First-principles data

With r²SCAN, we obtain for a Rh_Zr center in polar orthorhombic zirconia a closest rhodium–oxygen distance, charge state -5 of 2.05 Å and a distance of the Rh atom from the lattice site, charge -5 of 1.28 Å.
With HSE06, we obtain for a Rh_Li center in ferroelectric lithium tantalate in R3c, No. 161 a closest rhodium–oxygen distance, charge state -2 of 2.02 Å and a distance of the Rh atom from the lattice site, charge -2 of 0.94 Å.